Simulation summary

Calculations on cubic InFeF3 (indium iron fluoride) (Pm-3m) with r²SCAN yield a density of electronic states g(E) within roughly 0.4 eV on either side of the Fermi level of 0.683 states/eV per atom, a spin polarization near the Fermi level of -99.93 % and a max. atomic spin moment m_s of 3.621 μ_B. Calculations on a neutral Cs monovacancy in trigonal Cs2NaVI6 (cesium sodium vanadium iodide) (P-3m1) (30-atom cell) with GGA-PBEsol yield a density of electronic states g(E) within roughly 0.4 eV on either side of the Fermi level of 0.458 states/eV per atom, a spin polarization near the Fermi level of 91.31 %, a net spin magnetic moment per cell of 5 μ_B and a max. atomic spin moment m_s of 1.748 μ_B.